Calculations on Ga impurity at the Σ9 (221)[1-10] symmetric tilt grain boundary in body-centered cubic Mo (one solute atom per 0.89 nm²) with RPBE (remark: only its sign in r2SCAN was checked against measurements) yield a Rice-Wang strengthening energy per solute atom (positive = strengthening, negative = embrittling), solute in its most stable site on either fracture surface of -0.78 eV. Calculations on a Sr dopant on a Hf site paired with an O vacancy in monoclinic HfO2 (on the O site with 3 Hf neighbours at a mean 2.08 Å, net spin 0 μB at charge +2 and 1 μB at charge +1, in a metastable form at charge +1) with r²SCAN (remark: one charge is never the lowest (negative U)) yield a mass-weighted displacement ΔQ between charge states +2 and +1 of 3.52 amu^½ Å and a max. atomic displacement, +2/+1 of 0.29 Å. Calculations on a freestanding (10-10)-oriented α-Ga2O3 (corundum structure, R-3c) film 10 cation layers thick (indexed on a 5.0 × 5.0 × 13.4 Å cell, with 7 H2O taken up on each face per 67 Å² cell) with PBEsol on r²SCAN+rVV10 geometries (remark: the same calculation in r2SCAN+rVV10 missed its lab check) yield a surface energy γ (mean of both faces, relative to the crystal and free H2O at 0 K) of -0.6 J/m2 and an energy of adsorption on the initially bare film, per H2O (negative when energetically favoured) of -1.306 eV. Calculations on the product complex of the gas-phase ligand exchange WH3Cl2 + SiH4 → WH4Cl + SiH3Cl (doublet) with PBE0-D3(BJ)//ωB97X-D3(BJ) (remark: not checked against measurements; strong spin-orbit coupling is left out) yield a ΔH(298 K) relative to separated reactants of -36.1 kJ/mol. Calculations on diffusion of the pair of substitutional Ni and a vacancy on Si sites along the (131) twin boundary in C54 TiSi2 (with a the shortest axis and c the longest) with PBEsol (remark: not checked against measurements) yield an energy barrier to migration along [10-1] of 1.69 eV, an in-plane hopping barrier perpendicular to [10-1] of 1.78 eV, a lowest-direction migration energy relative to bulk of 0.89 eV and a migration barrier in the easiest direction minus the bulk's, plus the segregation energy of -1.13 eV. With r²SCAN, we obtain for an O atom (bonded to 1 Ga and 2 Zn; 3.66 Å from the defect) at an O vacancy (charge +2; the missing O was bonded to 2 Ga and 1 Zn; nearest metals Ga at 1.8 Å, Zn at 2.5 Å, Ga at 2.6 Å, Ga at 2.7 Å and Ga at 3.4 Å) in a-GaZnO (Ga:Zn = 1:1) (remark: not checked against measurements; a learned potential made the glass; includes a lasting rearrangement of the glass; without the cell's charged background, about 0.2 eV higher per unit of positive charge; with the core hole its sign may differ) an O 1s binding energy shift without final-state effects, relative to the O average in the defect-free film of -0.17 eV and an O 1s BE shift (initial state only, same atom, defective minus pristine) of 0.08 eV. With HSE06-D3//r²SCAN+rVV10, we obtain for SiCl2 adsorbate on Si(111) with a complete Si–H termination layer (coverage 0.87 per nm², intact) (remark: not checked against measurements) a ΔE_ads (negative means binding) of -0.56 eV. Calculations on manganese replacing germanium at the Shockley partial of 30° character in Ge (space group Fd-3m) (Burgers vector 1/6⟨112⟩, line along ⟨110⟩, glide plane (111), core structure: glide set, with its core atoms paired along the line, one defect per 16.1 Å of line) with HSE06 on r²SCAN geometries (remark: the same calculation in r2SCAN missed its lab check in Si; an electronic state is unsure) yield a segregation energy to the dislocation with E_F at VBM + 0.11 eV, sign chosen so that positive means attraction of 0.96 eV and a segregation energy to the dislocation with E_F at VBM + 0.61 eV, sign chosen so that positive means attraction of 0.74 eV.